First-principles data

[r2SCAN+rVV10] MgAg (100) deposited on LaTe (100): W_sep = 1.21 J m⁻², shortest interfacial contact distance = 3.36 Å, contact potential difference V_CPD = 1.29 eV
[r2SCAN+rVV10] FeAl6 (100) deposited on ScNiBi (110) (remark: this method failed a lab check: work of separation): W_sep = 2.26 J m⁻²
[r2SCAN+rVV10] R-3m CuFeO2(01-12) on Fm-3m MgO(100): W_sep = 1.44 J m⁻², shortest interfacial contact distance = 1.98 Å, dipole-induced potential shift at the interface = 1.40 eV
[r2SCAN+rVV10] MoSi2 (001) deposited on Mn2Au (001): W_sep = 3.76 J m⁻², shortest interfacial contact distance = 2.66 Å, contact potential difference V_CPD = 0.707 eV
[r2SCAN+rVV10] hexagonal La (0001) deposited on rhombohedral MoS2 (0001) (remark: this method failed a lab check: work of separation): W_sep = 1.40 J m⁻²
[r2SCAN+rVV10] MgCu2 (111) deposited on TaN (11-20) [P-6m2]: W_sep = 3.07 J m⁻², shortest interfacial contact distance = 2.01 Å, contact potential difference V_CPD = -0.187 eV
[r2SCAN+rVV10] rhombohedral Ga2O3 (10-11) deposited on SrCaGe (100): W_sep = 2.28 J m⁻², shortest interfacial contact distance = 2.18 Å, dipole-induced potential shift at the interface = 2.80 eV
[r2SCAN+rVV10] AgAuF4 (100) deposited on BaSrTi2O6 (110) [perovskite (100)]: W_sep = 0.872 J m⁻², shortest interfacial contact distance = 2.09 Å, dipole-induced potential shift at the interface = 0.933 eV
[r2SCAN+rVV10] BaMoO3 (111) deposited on Nd (0001): W_sep = 2.63 J m⁻², shortest interfacial contact distance = 2.42 Å, contact potential difference V_CPD = 0.702 eV
[r2SCAN+rVV10] LaCuO2 (01-12) deposited on CaS (100): W_sep = 0.964 J m⁻², shortest interfacial contact distance = 2.35 Å, dipole-induced potential shift at the interface = -0.545 eV
[r2SCAN+rVV10] Pm-3m TmAu(111) on P-3m1 TiTe2(0001): W_sep = 1.44 J m⁻², shortest interfacial contact distance = 2.90 Å, contact potential difference V_CPD = -2.29 eV
[r2SCAN+rVV10] Al (100) deposited on TaN (10-10) [P-6m2], lattice match 2: W_sep = 2.56 J m⁻², shortest interfacial contact distance = 1.90 Å, contact potential difference V_CPD = -0.988 eV
[r2SCAN+rVV10] RbCl (100) deposited on MoSe2 (0001): W_sep = 0.218 J m⁻², shortest interfacial contact distance = 3.52 Å, dipole-induced potential shift at the interface = -0.309 eV
[r2SCAN+rVV10] Fm-3m TbN(100) on C2/c BiVO4(010): W_sep = 1.23 J m⁻², shortest interfacial contact distance = 2.37 Å, dipole-induced potential shift at the interface = -1.11 eV
[r2SCAN+rVV10] Ag (110) deposited on SnSe (100) [Pnma] (remark: this method failed a lab check: work of separation): W_sep = 0.915 J m⁻²
[r2SCAN+rVV10] CoGa3 (111) deposited on PtIn2 (111): W_sep = 1.82 J m⁻², shortest interfacial contact distance = 2.55 Å, contact potential difference V_CPD = 0.387 eV